Crystal	Case	Method	Remark	⁶⁹Ga quadrupole coupling constant [MHz]	Quadrupole asymmetry parameter
gallium nitride	complex formed by calcium on the gallium site and manganese on the gallium site, charge 0, spin 3/2, about Cs symmetry, nucleus: Ga with 4 N at 1.93 to 1.95 Å, 3.23 Å from the atom with the most spin, mean of 2 alike	HSE06	the sign means little, as η is near 1	4.22	0.93